First-principles data

## PdAu in P4/nmm, No. 129
PBE results
mean Fermi velocity ⟨vF⟩: 3.887 10⁵ m/s

## HfZrN2 in P-6m2, No. 187
PBE results
remark: doubtful
mean Fermi velocity ⟨vF⟩: 4.643 10⁵ m/s

## trinickel silicide in Pm-3m, No. 221
PBEsol results
mean Fermi velocity ⟨vF⟩: 1.661 10⁵ m/s

## HfN in P63/mmc
WC results
remark: doubtful
mean Fermi velocity ⟨vF⟩: 6.533 10⁵ m/s

## hcp gold in P63/mmc, No. 194
PBE results
mean Fermi velocity ⟨vF⟩: 12.45 10⁵ m/s

## InGaNAs in R3m, No. 160
r²SCAN results
remark: doubtful
mean Fermi velocity ⟨vF⟩: 3.565 10⁵ m/s

## barium monosilicide in Cmcm, No. 63
r2SCAN+SOC results
remark: doubtful
mean Fermi velocity ⟨vF⟩: 2.993 10⁵ m/s

## InGaNSb in P3m1, No. 156
LDA results
remark: doubtful
mean Fermi velocity ⟨vF⟩: 3.893 10⁵ m/s

## Cu3Ni in Pm-3m
PBEsol results
remark: doubtful
mean Fermi velocity ⟨vF⟩: 4.913 10⁵ m/s

## PtSSe in P3m1
LDA results
mean Fermi velocity ⟨vF⟩: 3.561 10⁵ m/s

## PtCu3 in Pm-3m
PBEsol results
remark: doubtful
mean Fermi velocity ⟨vF⟩: 5.901 10⁵ m/s

## L11 PtCu
PW91 results
mean Fermi velocity ⟨vF⟩: 7.439 10⁵ m/s

## SnSb in P4/mmm
PBE results
remark: doubtful
mean Fermi velocity ⟨vF⟩: 11.35 10⁵ m/s

## D022 vanadium trialuminide
vdW-DF results
mean Fermi velocity ⟨vF⟩: 2.120 10⁵ m/s

## Ca3Sr in Pm-3m, No. 221
r²SCAN results
remark: doubtful
mean Fermi velocity ⟨vF⟩: 3.503 10⁵ m/s

## CaSn in Cmcm
PBEsol results
remark: doubtful
mean Fermi velocity ⟨vF⟩: 3.910 10⁵ m/s